Calculated properties

crystal & space group & theory & result \\
\hline
AlHf$_{2}$N MAX phase & P6$_{3}$/mmc, No. 194 & r²SCAN & resistivity at 300 K (a) 16 μΩ cm; resistivity at 300 K (c) 23 μΩ cm \\
CuYSb$_{2}$ & P4/nmm, No. 129 & PBEsol + SOC & resistivity at 300 K (a) 14 μΩ cm; resistivity at 300 K (c) 59 μΩ cm \\
Bi$_{2}$AuPd & P$\bar{3}$m1, No. 164 & r²SCAN & resistivity at 300 K (a) 14 μΩ cm; resistivity at 300 K (c) 25 μΩ cm \\
Ga$_{4}$MgYb & P$\bar{6}$m2, No. 187 & r²SCAN & resistivity at 300 K (a) 19 μΩ cm; resistivity at 300 K (c) 42 μΩ cm \\
AlMgYGe$_{2}$ & P3m1, No. 156 & r²SCAN & resistivity at 300 K (a) 54 μΩ cm; resistivity at 300 K (c) 88 μΩ cm \\
La5BiTe4 & I4/mmm & r²SCAN & resistivity at 300 K (a) 30 μΩ cm; resistivity at 300 K (c) 33 μΩ cm \\
AlTm & Pbcm, No. 57 & r²SCAN & resistivity at 300 K (a) 120 μΩ cm; resistivity at 300 K (b) 85 μΩ cm; resistivity at 300 K (c) 44 μΩ cm \\
SnGa$_{7}$Ba$_{2}$ & P$\bar{4}$m2, No. 115 & PBEsol + SOC & resistivity at 300 K (a) 14 μΩ cm; resistivity at 300 K (c) 71 μΩ cm \\
Ni3Sn-type Al$_{3}$La & - & r²SCAN & resistivity at 300 K (a) 42 μΩ cm; resistivity at 300 K (c) 14 μΩ cm \\
TaNb2Sn & P42/mmc & r²SCAN & resistivity at 300 K (a) 130 μΩ cm; resistivity at 300 K (c) 120 μΩ cm \\
AlGa$_{4}$Rh & I4/mcm, No. 140 & r²SCAN & resistivity at 300 K (a) 77 μΩ cm; resistivity at 300 K (c) 38 μΩ cm \\
Pt$_{3}$Ca$_{2}$Si & R$\bar{3}$m, No. 166 & PBEsol + SOC & resistivity at 300 K (a) 39 μΩ cm; resistivity at 300 K (c) 17 μΩ cm \\